DFT results

We ran optB88-vdW//rev-vdW-DF2 on the reaction Ir(C2H4)2(acac)* → Ir(C2H4)2* + acac* on Ir(211) precovered with 7.7 CO per nm² (1.82 nm² cell, acac: acetylacetonate) (remark: the same calculation in rev-vdW-DF2 missed its lab check on clean surfaces' barriers; the barrier may be too high, as the path starts above the reactants' lowest state; DFT didn't follow the whole path) and found that its energy barrier for the surface reaction from the adsorbed initial state is 0.53 eV and its E_TS relative to the gas-phase reactant is -0.62 eV.